DFT results

When a Cl atom (bonded to Al) of intact adsorbed AlCl3 on α-quartz SiO₂(10-10) bearing 7.6 vicinal Si-OH per nm² (surface coverage 0.76 nm⁻²) is calculated with r2SCAN+rVV10, the d_Cl-Al is 2.10 Å and the height relative to the topmost heavy atom of the surface before adsorption is 2.5 Å.
We ran r2SCAN+rVV10 on a Cl atom (bonded to Al of the surface) of reacted SiH2Cl2 (split into ClH2Si (on O) and Cl (on Al)) on bare amorphous Al2O3 (coverage 0.90 per nm²) (remark: one small patch, and a learned potential made the glass; other products may be lower) and found that its Cl(adsorbate)-Al(surface) bond distance is 2.12 Å and its height relative to the topmost heavy atom of the surface before adsorption is 1.8 Å.